First-principles data

Task: estimate the MEAM (force field) result for CrFe [Pm-3m].
Answer: enthalpy of mixing ΔH_mix with respect to pure Im-3m chromium and Im-3m iron 97.00 meV atom⁻¹